DFT results

bare Ru(0001), reaction Ta(NtBu)(NMe2)3 → C10H26N4Ta* + H* (by C-H scission; Ta(NtBu)(NMe2)3 = (tert-butylimido)tris(dimethylamido)tantalum) at a full inhibitor layer of aniline (bound by aniline → C6H6N* + ½ H2; 1.9 per nm²), 1.57 nm² cell by r2SCAN+rVV10 -> reacting C-H distance at the transition state 1.71 Å, reacting H-Ru distance at the transition state 1.78 Å, reacting C-Ru distance at the transition state 2.60 Å
bare tungsten(110), reaction Zr(NMe2)4 → C8H23N4Zr* + H* (by C-H scission; Zr(NMe2)4 = tetrakis(dimethylamido)zirconium) at a full inhibitor layer of acetylacetone (enol) (bound by Hacac → C5H7O2* + ½ H2; 2.7 per nm²), 1.48 nm² cell by r2SCAN+rVV10 (remark: an unconfirmed saddle) -> reacting C-H distance at the transition state 1.90 Å, reacting H-W distance at the transition state 1.87 Å, reacting C-W distance at the transition state 3.48 Å